Computed values

SrPbNb$_4$O$_{12}$ (space group P2/m) | SevenNet-l3i5 (machine-learned potential) | lowest zone-center optical phonon frequency (negative if imaginary): -27.18 cm⁻¹
Hg5ZnSe5Te (space group Pmm2) | Stillinger-Weber (force field) | lowest zone-center optical phonon frequency (negative if imaginary): 30.39 cm⁻¹
hexagonal K$_3$Bi (space group P6$_3$/mmc) | PBEsol | lowest zone-center optical phonon frequency (negative if imaginary): 27.01 cm⁻¹
RbHg$_2$ScTe$_4$ (space group I222) | PET-OMAD-S+D3(BJ) (machine-learned potential) | lowest zone-center optical phonon frequency (negative if imaginary): 12.24 cm⁻¹
SnNiIn$_2$ (space group P3m1) | PET-OMat-S (machine-learned potential) | lowest zone-center optical phonon frequency (negative if imaginary): 30.85 cm⁻¹
Ta$_4$IrZn$_3$ (space group Pmmm) | PET-MAD-S 1.6 (machine-learned potential) | lowest zone-center optical phonon frequency (negative if imaginary): 90.07 cm⁻¹
Ti$_8$P$_2$Sb$_5$As (space group Fmm2) | SevenNet-0 (machine-learned potential) (remark: doubtful: it relaxed to a cell whose proportions differ from the given one's by over 8%) | lowest zone-center optical phonon frequency (negative if imaginary): 43.55 cm⁻¹
Ti2NiSi2 (space group P4/mbm) | SevenNet-0 (machine-learned potential) | lowest zone-center optical phonon frequency (negative if imaginary): 113.8 cm⁻¹